Calculated properties

compound; system; functional; remark; E_B(C 1s) (adsorbate-free surface E_vac = 0, calibrated to one experimental line) [eV]
Si(100)-(2×1) with one OH and one H coadsorbed on each dimer in a non-alternating arrangement along the row; "C atom (in a molecule with no bond to the surface; bonded to 3 H and O) of intact adsorbed SiMe3(OMe), areal coverage of 0.85 per square nanometer"; HSE06 ΔSCF on r2SCAN+rVV10 geometries; "its lab check passed, but had no case like this; the surface is metastable, as it has a lower form"; 291.86